First-principles data

1. hexagonal MgSc$_{3}$B$_{8}$ in P6/mmm: LDA (remark: doubtful: it includes the strain energy of another functional's geometry) ΔH$_{mix}$ relative to MgB$_{2}$ (P6/mmm) and ScB$_{2}$ (P6/mmm) 4.872 meV atom⁻¹